[PET-OMAD-S (machine-learned potential)] C2Nb2TaW (space group P3m1), P3m1 ordering, 30% unlike pairs: ΔHf = -0.46 eV per atom
[r2SCAN+rVV10] AlBiSb2Te6 (space group R3m) (remark: doubtful: it includes the strain energy of another functional's geometry): ΔHf = -0.23 eV per atom